NiB4 (R-3m)
functional: GGA-PBEsol
density of states within about 0.2 eV of the Fermi level: 0.176 states/eV per atom
shear modulus (Hill average): 165.7 GPa
Young's modulus (Hill average): 410.6 GPa
elastic constant C11: 404.4 GPa
elastic constant C12: 134.3 GPa
elastic constant C13: 189.2 GPa

AlGa$_2$AgGd (I-4m2)
functional: LDA (VWN)
density of states within about 0.2 eV of the Fermi level: 0.342 states/eV per atom
spin polarisation near the Fermi level: -38.16 %
largest spin moment on one atom: 6.928 μB

ordered Ge$_{0.875}$Sn$_{0.125}$ (Cm)
functional: GGA-PBEsol
density of states within about 0.2 eV of the Fermi level: 0.034 states/eV per atom

ScZrNi2 (Fm-3m)
functional: r2SCAN meta-GGA
density of states within about 0.2 eV of the Fermi level: 0.827 states/eV per atom
mean Fermi velocity: 4.163 10⁵ m/s
Drude plasma energy (mean over directions): 5.465 eV
resistivity times mean free path, ρλ (mean over directions): 7.761 10⁻¹⁶ Ω m²

Hf3Se5Te (P3m1)
functional: r²SCAN+rVV10
density of states within about 0.2 eV of the Fermi level: 0.135 states/eV per atom

PdCo$_2$Mn (P4mm), at 9 gigapascals
functional: r²SCAN+rVV10
density of states within about 0.2 eV of the Fermi level: 0.540 states/eV per atom
mean Fermi velocity: 3.749 10⁵ m/s
spin polarisation near the Fermi level: -49.40 %
largest spin moment on one atom: 3.690 μB

NiRuV (P-6m2)
functional: optB86b-vdW
density of states within about 0.2 eV of the Fermi level: 1.004 states/eV per atom
mean Fermi velocity: 2.841 10⁵ m/s

Pb$_7$Si (P-43m)
functional: MGGAC
density of states within about 0.2 eV of the Fermi level: 0.202 states/eV per atom